{"compound": "low-density a-InGaZnO4 model with ρ = 5.24 g·cm⁻³", "system": "O atom (bonded to 2 In and 1 Ga; 3.57 Å from the defect) at interstitial H (charge +1; as a hydroxyl; nearest metals In at 2.6 Å, In at 2.7 Å, Ga at 3.0 Å, Ga at 3.1 Å and Zn at 3.1 Å)", "method": "HSE06 on r²SCAN geometries", "remark": "such values missed their lab check; a learned potential made the glass", "¹⁷O quadrupole coupling C_Q (eQV_zz/h) [MHz]": 5.53}
{"compound": "In-Ga-Zn oxide (amorphous, 10:1:1 metal atomic ratio)", "system": "O atom (bonded to 4 In at 2.11 to 2.35 Å) (the lower in coupling of 2 such), defect-free, melt-quenched sample 4", "method": "HSE06 on r²SCAN geometries", "remark": "such values missed their lab check; a learned potential made the glass", "¹⁷O quadrupole coupling C_Q (eQV_zz/h) [MHz]": 2.63}